[r²SCAN+rVV10//rev-vdW-DF2] surface reaction AlHF_ads → AlH_ads + F_ads on single-crystal Mo(110) (remark: the same calculation in rev-vdW-DF2 missed its lab check): ETS − EIS, with the adsorbed reactant as initial state = 1.13 eV
[r²SCAN+rVV10//rev-vdW-DF2] surface reaction CHNHC_ads → CHNC_ads + H_ads on single-crystal Ru(10-11) (remark: the same calculation in rev-vdW-DF2 missed its lab check): ETS − EIS, with the adsorbed reactant as initial state = 1.12 eV